Simulation summary

compound & system & theory & remark & (+2/+1) charge transition level above the VBM of 4H-SiC [eV] \\
\hline
interstitial O near SiO2 on the (0001) and (000-1) faces of 4H-SiC & 0.6 Å into the amorphous SiO2 from interface 2, the C face, (000-1), of 4H-SiC against SiO2, bonded to 1 C + 2 Si at charge +2, bonded to 2 Si at charge -2 & TASK & one site in one model; a metastable level in HSE06; its depth differs with its charge; the same calculation in HSE06 missed its lab check & 0.27 \\